Simulation summary

Compound; Symmetry; Theory; Remark; Result
C₄Nb₂TiW; R3m; HSE06; -; V/N 10.5 Å^3/atom
CdK₂Sn; Cmcm; PBEsol; without LO-TO splitting; highest phonon wavenumber at q = 0 (without LO–TO splitting) 189 cm⁻¹